[DFT (LDA)] ZrGeSi2S8 [I-4]: density of states within about 0.4 eV of the Fermi level = 0.389 states/eV per atom
[DFT (PBEsol)] Mg2SSe [P-4m2]: volume = 24.3 Å³/atom